orthorhombic TaWMo2S8 (space group No. 25), +3.6% strain applied along the [100] axis by PBE+D3(BJ) => electronic DOS in a window of about ±0.4 eV centered on the Fermi energy 0.216 states/eV per atom, E_strain 13.67 meV atom⁻¹, uniaxial tensile stress (negative in compression) 6.731 GPa
monoclinic Hf2ZrTiN4 (space group No. 8), (001) in-plane biaxial strain of +1.6% by DFT-PBE => longest center-to-vertex distance in the Zr coordination polyhedron 2.322 angstrom, ε_zz (z normal to the (001) plane) -1.012 %
orthorhombic titanium orthosilicate (TiSiO4) (space group No. 65) by r2SCAN+D3(BJ) => E_f -3.08 eV/atom
tetragonal ZrCoSi2 (space group No. 123) by PET-OMat-S (machine-learned potential) => wavenumber of the lowest-lying optical phonon at the Brillouin zone centre (negative if imaginary) -70.10 cm⁻¹
monoclinic Cu2H2OS (space group No. 6), -2.4% strain applied along the [010] axis by DFT-PBE (remark: doubtful) => lattice parameter c 4.504 angstrom
Hf2TiSnS8, 2D sheet, uniaxial strain of +1% in the sheet plane, transverse to the shortest primitive vector by DFT-PBEsol => electron affinity χ 5.74 eV
tetragonal LaYAl2O6 (space group No. 121), -2.4% strain applied along the [100] axis by HSE06@PBE => calculated bandgap energy 5.29 eV
In2PAs (space group P3m1) by GW (G₀W₀@PBE) => calculated minimum direct band gap 0.584 eV